crystal  system  theory  remark  result
Cl-passivated Ge(111)  reaction SiH4(g) + Cl* → H* + SiH3Cl(g) (exchange with a surface group; the two bonds swap partners) at a surface Ge atom, 1.25 nm² surface cell  rev-vdW-DF2//r2SCAN+rVV10  not checked against measurements  adsorption energy before reaction (negative if bound) -0.13 eV; reaction energy (from the separated reactants to the separated products) -0.20 eV; reaction energy (from the separated reactants to the adsorbed products, before desorption) -0.42 eV; desorption energy of the gaseous product 0.22 eV
AlCl3 adsorbed on AlN(0001), with OH on three in four of the top Al atoms and H2O on the rest  coverage 1.00 per nm², intact  r2SCAN+rVV10  the slab has an unscreened polarization field; the surface is metastable, as it has a lower form; a bond of the surface opens  shortest bond from adsorbate Al to surface O 1.95 Å; shortest hydrogen bond (O-H···Cl, from the surface's H to the acceptor) 1.89 Å; largest change in Al-Cl bond length on adsorption 0.237 Å
otherwise hydrogen-covered silicon (110) face  band of the Si-H stretch of SiH bonded to three Si (2 modes per cell) at the reacting site before the step SiH2Cl2(g) → SiH2Cl* + Cl* (at two bonded surface atoms (bare Ge and bare Ge)), cell area 1.3 nm²  rev-vdW-DF2  not checked against measurements  infrared intensity (per cell, field normal to the surface) 25 km/mol
polar orthorhombic (Pca21) Hf0.5Zr0.5O2 with Ga on 12.5% of the cation sites and compensating vacancies on 3.12% of the O sites  (001) film at +2% biaxial strain, one quasi-random Hf14Zr14Ga4O62 cell  r2SCAN+rVV10  the polar phase is strongly distorted  volume per cation site 34.27 Å³; mean polar displacement of the anions from their fluorite sites 0.173 Å; mean in-plane stress (positive if tensile) 6.8 GPa
hydroxylated ($\bar{1}$11)-oriented monoclinic HfO$_{2}$ surface with 2.3 × 10¹⁴ terminal and 2.3 × 10¹⁴ bridging OH per cm²  gain peak (mostly the O-H stretch of hydrogen-bonded OH bonded to two Hf; the lower in wavenumber of 2 such) in the infrared difference spectrum (after less before, reacting groups only, field normal to the surface, 20 cm-1 line width) of the step O-H* + Hf(OMe)4 → O-Hf(OMe)3* + MeOH, cell area 1.3 nm²  r2SCAN+rVV10  such values missed their lab check in r2SCAN+rVV10; the product may have lower forms  harmonic wavenumber 3258 cm-1
gas-phase protolysis WH2Cp2 + HI → WHCp2I + H2  -  transition-state theory with Eckart tunneling on r2SCAN-D4//ωB97X-D3(BJ)  the same calculation in ωB97M-V missed its lab check on rates  log10 of the rate constant in cm³ molecule⁻¹ s⁻¹ (100 °C, high-pressure limit) -24.3; log10 of the rate constant in cm³ molecule⁻¹ s⁻¹ (200 °C, high-pressure limit) -21.9; log10 of the rate constant in cm³ molecule⁻¹ s⁻¹ (300 °C, high-pressure limit) -20.3; log10 of the rate constant in cm³ molecule⁻¹ s⁻¹ (400 °C, high-pressure limit) -19.1
Ir(Me-amd)(CO)$_{2}$/H$_{2}$O process for thermal Ir ALD on Ir(111)  doses: 10 Pa for 2 s then 100 Pa for 10 s, with 5 s purges, Me-amd: N,N'-dimethylacetamidinate  a mean-field microkinetic model on r2SCAN+rVV10//rev-vdW-DF2 (worse than guessing on published processes)  this model missed its lab check; the model has no sink for the precursor's carbon, so any that stays limits growth; no sign that the precursor is stable; near this end, growth that counts as self-limited may still rise with the dose  highest temperature of the ALD window (scanned from 50 to 400 °C) 325 °C
gas-phase reaction WF6 + SiF(OH)(OSiH3)2 → W(OSiF(OSiH3)2)F5 + HF  second reactant: a molecular model of a silanol beside a fluoride; surface modeled: silica  transition-state theory with Eckart tunneling on ωB97M-V//ωB97X-D3(BJ)  not checked against measurements  log10 of the reaction probability per collision (100 °C, high-pressure limit) -14.7; log10 of the reaction probability per collision (200 °C, high-pressure limit) -13.1; log10 of the reaction probability per collision (300 °C, high-pressure limit) -12.0; log10 of the reaction probability per collision (400 °C, high-pressure limit) -11.2
wurtzite-type GaN with calcium substituted on 16.7% and tantalum on 8.33% of the cation sites  fully relaxed Ga$_{36}$Ca$_{8}$Ta$_{4}$N$_{48}$ supercell, one special quasi-random structure  r2SCAN+rVV10  not checked against measurements  longitudinal sound speed along c at open circuit 6.68 km/s
transition state (TS) of HfI$_{4}$(g) + cyclo[NHSiH$_{2}$NHSiH$_{2}$](g) → Hf(NHSiH$_{2}$NHSiH$_{2}$I)I$_{3}$(g)  singlet path; second reactant: a molecular model of a silazane ring of two Si; surface modeled: silicon nitride  ωB97X-D3(BJ)  -  Hf-I distance (breaking bond) 2.82 Å; Hf-I Mayer bond order (breaking bond) 0.76; Si-N distance (breaking bond) 1.94 Å; Si-N Mayer bond order (breaking bond) 0.71; Hf-N distance (forming bond) 2.20 Å; Hf-N Mayer bond order (forming bond) 0.61
amorphous indium gallium zinc oxide with an atomic ratio of In:Ga:Zn = 1:4:1  O atom (bonded to 1 In and 2 Ga; 3.33 Å from the defect) at an O vacancy (charge 0; the missing O was bonded to 1 In and 2 Ga; nearest metals Ga at 1.6 Å, Ga at 1.7 Å, In at 2.0 Å, Ga at 3.0 Å and Ga at 3.3 Å)  r2SCAN  such values missed their lab check; a learned potential made the glass  quadrupole coupling C_Q of ¹⁷O 5.00 MHz; field-gradient asymmetry η 0.47
lone Mo adatom on the Ni-alloyed Ta(110) surface, with Ni in 25% of top-layer sites  -  r2SCAN+rVV10  this method missed its lab check on metal adatoms; the slab's magnetism may be an artefact; the added element's arrangement is assumed  adsorption energy from the free atom (negative if bound) -4.970 eV
amorphous GaF3  reaction Ga* + 3 F* → Ga vacancy + GaF3(g) at a top Ga atom (originally bonded to 5 F), 1.39 nm² cell  r2SCAN+rVV10  not checked against measurements; one site of one small amorphous model  desorption energy of the etch product 3.10 eV
appearance of Br⁺ from gaseous Si(O)HBr under electron impact (co-products: Si(O)H + 2 e⁻)  -  B2GP-PLYP-D3(BJ)//ωB97X-D3(BJ)  not checked against measurements  thermochemical threshold energy at 0 K 15.37 eV
a-SiO$_{2}$ functionalized with OH at 4.1 groups/nm²  C atom (in C2H6NSi; bonded to 3 H and N) of the adsorbed product of the step O-SiH(NMe2)2* → O-SiH(NMeCH2)* + HNMe2 (earlier: SiH(NMe2)3 binds at O-H and loses NMe2 as HNMe2), surface coverage 0.69 nm⁻²  HSE06 ΔSCF on r2SCAN+rVV10 geometries  its lab check passed, but had no case like this; one small patch, and a learned potential made the glass; the surface is metastable, as it has a lower form; the product may have lower forms  core-level C 1s binding energy (from the vacuum level of the adsorbate-free surface, calibrated to one measured line) 291.40 eV
gas-phase dissociative electron attachment e⁻ + iPr-amd → (CH3)2CHNCNCH(CH3)2⁻ + CH3  parent molecule: the neutral radical of the N,N'-diisopropylacetamidinato ligand  ωB97M-V//ωB97X-D3(BJ)  not checked against measurements  thermochemical threshold energy at 0 K 1.54 eV
gas-phase reaction [AgMe]2 → 2 AgMe  -  a collision-limit estimate on r2SCAN-D4//PBE0-D3(BJ)  not checked against measurements  log10 of an upper bound on the high-pressure rate constant in s⁻¹ (200 °C) 6.1; log10 of an upper bound on the high-pressure rate constant in s⁻¹ (300 °C) 7.8; log10 of an upper bound on the high-pressure rate constant in s⁻¹ (400 °C) 9.0
Sb substituting for one Mo atom at a depth of 0.6 Å in Si-terminated Mo$_{3}$Si(110)  relaxed Sb position: off-site  RPBE on rescaled rev-vdW-DF2 geometries  the same calculation in rev-vdW-DF2 missed its lab check on pure metals  substitution energy (Sb taken from gaseous SbH3 minus 3/2 H2, Mo returned to solid Mo) -0.41 eV; segregation energy (from the like site 4.1 Å deep, negative if this site is favored) -2.41 eV
rock salt GaN with Mg on 8.33% of the cation sites and Si on 8.33% of the cation sites  stress-free, one quasi-random Ga40Mg4Si4N48 cell  r2SCAN+rVV10  -  effective coordination number of N 5.8; mean bond length of N 2.084 Å
bare Cu(111)  one impact of a neutral 25 eV O atom, incident along the normal, aimed at a point 0.1 Å from the highest Cu atom, on a line that passes 0.10 Å from Cu at the top and 1.36 Å from Cu 2.1 Å below the top, slab at 0 K  r2SCAN molecular dynamics  not checked against measurements; one trajectory, not a mean  kinetic energy of the reflected O 9.02 eV; share of its energy that the reflected O keeps 36.1 %; exit angle of the reflected O (from the normal) 21 degrees; scattering angle of the reflected O (from its incident direction) 159 degrees
clean (0001) facet of α-Al$_{2}$O$_{3}$  reaction Al(SCH3)* + CH3SH(g) → Al(SCH3)2* + H* (on O) at a top Al atom (originally bonded to 3 O), 1.37 nm² surface cell  rev-vdW-DF2//r2SCAN+rVV10  not checked against measurements  reaction energy of the ligand's uptake -1.99 eV
the first intermediate in the aqueous cleavage of the Al-O bond of Al(OH)2(H2O)-OSi(OH)3 (a cluster model of a silicate of Al) by HF with H3O⁺  3 further explicit waters, etchant at 1 mol/L, its parts already together, a path on which the metal first binds the new group; at this point: with the bond whole and a new group other than water on the metal  B3LYP-D4/C-PCM  -  Al-O distance (bond to the leaving group) 1.792 Å; Al-F distance (new bond) 1.749 Å; angle between the new bond and the bond to the leaving group 178 degrees
gaseous tmeda  name: tetramethylethylenediamine  binary-encounter-Bethe (BEB) theory on Hartree-Fock orbitals with an ωB97M-V threshold  not checked against measurements  total electron-impact ionization cross section at 70 eV 20.5 Å²; total electron-impact ionization cross section at 100 eV 20.1 Å²; total electron-impact ionization cross section at 200 eV 16.1 Å²; total electron-impact ionization cross section at 500 eV 9.48 Å²; total electron-impact ionization cross section at 1000 eV 5.76 Å²
an O vacancy in amorphous In-Ga-Zn oxide (In:Ga:Zn = 4:1:1)  174-atom sample no. 5, Fermi level at the conduction band minimum, against ½O2  DD-PBE0  a learned potential made the glass; not checked against measurements; the highest saddle's energy is only estimated; a lower path may be missing  lowest formation energy plus long-range migration barrier (charge +2) 3.94 eV